r2SCAN with independent particles and HSE06's gap, at 589 nm gives B₂S₃ (P1, triclinic) an optical birefringence at λ = 589 nm (provided ħω is below the direct bandgap) of 0.718 and an index of refraction at λ = 589 nm (if hν is below the direct bandgap) of 2.24.

r2SCAN+rVV10 with independent particles and HSE06's gap, at 589 nm gives cotunnite-type SnCl₂ (Pnma, orthorhombic) an optical birefringence at λ = 589 nm (provided ħω is below the direct bandgap) of 0.104 and an index of refraction at λ = 589 nm (if hν is below the direct bandgap) of 2.29.

r2SCAN with independent particles and HSE06's gap, at 589 nm predicts that Hf2TaO2N3 (Cmcm) has an optical birefringence at λ = 589 nm (provided ħω is below the direct bandgap) of 0.448 and an index of refraction at λ = 589 nm (if hν is below the direct bandgap) of 2.54.

r2SCAN+rVV10 with independent particles and HSE06's gap, at 589 nm predicts that Al₃AsSe₂S (Amm2, orthorhombic) has an optical birefringence at λ = 589 nm (provided ħω is below the direct bandgap) of 0.015 and an index of refraction at λ = 589 nm (if hν is below the direct bandgap) of 2.53.

r2SCAN+rVV10 with independent particles and HSE06's gap, at 589 nm predicts that NaCaNbS₄ (Pnma, orthorhombic) has an optical birefringence at λ = 589 nm (provided ħω is below the direct bandgap) of 0.131 and an index of refraction at λ = 589 nm (if hν is below the direct bandgap) of 2.40.

r2SCAN with independent particles and HSE06's gap, at 589 nm gives K16O7(O2) (Immm) an optical birefringence at λ = 589 nm (provided ħω is below the direct bandgap) of 0.024 and an index of refraction at λ = 589 nm (if hν is below the direct bandgap) of 1.73.

r2SCAN+rVV10 with independent particles and HSE06's gap, at 589 nm predicts that Cs2PdCl4 (P4/mmm) has an optical birefringence at λ = 589 nm (provided ħω is below the direct bandgap) of 0.173 and an index of refraction at λ = 589 nm (if hν is below the direct bandgap) of 1.72.

r2SCAN with independent particles and HSE06's gap, at 589 nm gives Ba₂MgMoN₄ (P2₁, monoclinic) an optical birefringence at λ = 589 nm (provided ħω is below the direct bandgap) of 0.048 and an index of refraction at λ = 589 nm (if hν is below the direct bandgap) of 2.45.

r2SCAN with independent particles and HSE06's gap, at 589 nm predicts that K₂₂Si₁₀O₂₁ (P1, triclinic) has an optical birefringence at λ = 589 nm (provided ħω is below the direct bandgap) of 0.153 and an index of refraction at λ = 589 nm (if hν is below the direct bandgap) of 2.01.

r2SCAN+rVV10 with independent particles and HSE06's gap, at 589 nm predicts that Sn₄Br₇Cl (Pm, monoclinic) has an optical birefringence at λ = 589 nm (provided ħω is below the direct bandgap) of 0.135 and an index of refraction at λ = 589 nm (if hν is below the direct bandgap) of 2.50.

r2SCAN with independent particles and HSE06's gap, at 589 nm gives Li₂ZnGeS₄ (Pmn2₁, orthorhombic) an optical birefringence at λ = 589 nm (provided ħω is below the direct bandgap) of 0.038 and an index of refraction at λ = 589 nm (if hν is below the direct bandgap) of 2.24.

r2SCAN with independent particles and HSE06's gap, at 589 nm gives YAgS₂ (I4₁md, tetragonal) an optical birefringence at λ = 589 nm (provided ħω is below the direct bandgap) of 0.119 and an index of refraction at λ = 589 nm (if hν is below the direct bandgap) of 2.72.